DFT results

| compound | space group | theory | result | experiment |
|---|---|---|---|---|
| CsAgZrS₃ | P2₁/m | r2SCAN | D_calc 4.49 g/cc; signed distance to the hull of all other phases (positive above) -23 meV atom⁻¹; crystal binding energy relative to isolated atoms 4.42 eV per atom | - |
| NiPt₂Sn₆ | Immm | r2SCAN | D_calc 9.79 g/cc; signed distance to the hull of all other phases (positive above) 13 meV atom⁻¹; crystal binding energy relative to isolated atoms 4.28 eV per atom; N(E_F) 0.32 per eV per atom | - |
| Fe2O3 | C2/m | r2SCAN+U | D_calc 4.78 g/cc; signed distance to the hull of all other phases (positive above) 45 meV atom⁻¹ | Fe2O3 (hematite, R-3c): density = 5.2 g/cm³ (298 K) |
| Ba₇Ca₁₆BeBr₄₈ | P31m | r2SCAN | D_calc 3.42 g/cc; signed distance to the hull of all other phases (positive above) 41 meV atom⁻¹; crystal binding energy relative to isolated atoms 3.89 eV per atom | - |
| CsSc₄SiTe₄ | R3̄m | r2SCAN+rVV10 | D_calc 5.07 g/cc; signed distance to the hull of all other phases (positive above) 36 meV atom⁻¹; crystal binding energy relative to isolated atoms 4.54 eV per atom; N(E_F) 0.30 per eV per atom | - |
| Tb₂Co₇B₃ | P6/mmm | r2SCAN | D_calc 9.17 g/cc; signed distance to the hull of all other phases (positive above) 38 meV atom⁻¹; N(E_F) 0.49 per eV per atom | - |
| orthorhombic potassium niobium oxide | - | r2SCAN | D_calc 4.59 g/cc; signed distance to the hull of all other phases (positive above) -65 meV atom⁻¹; crystal binding energy relative to isolated atoms 5.94 eV per atom | density = 4.59 g/cm³ (298 K) |
| rhombohedral germanium monoselenide | R3m | r2SCAN+D4 | D_calc 5.42 g/cc; signed distance to the hull of all other phases (positive above) 46 meV atom⁻¹ | GeSe (orthorhombic, Pnma): density = 5.52 g/cm³ |
| Mo₂TcGe₃Si₃ | Cmme | r2SCAN | D_calc 7.36 g/cc; signed distance to the hull of all other phases (positive above) 49 meV atom⁻¹; crystal binding energy relative to isolated atoms 5.09 eV per atom; N(E_F) 0.26 per eV per atom | - |
| Sr₂Sc₃Ge₄ | Pnma | r2SCAN | D_calc 4.75 g/cc; signed distance to the hull of all other phases (positive above) 6 meV atom⁻¹; crystal binding energy relative to isolated atoms 4.30 eV per atom; N(E_F) 0.21 per eV per atom | - |
| Ga₄SnSb₂Te | I4̄2m | r2SCAN+rVV10 | D_calc 5.51 g/cc; signed distance to the hull of all other phases (positive above) 21 meV atom⁻¹; crystal binding energy relative to isolated atoms 3.15 eV per atom | - |
| Y₂Cu₅Be₂Al₃ | C2/m | HSEsol | D_calc 5.60 g/cc; signed distance to the hull of all other phases (positive above) 14 meV atom⁻¹ | - |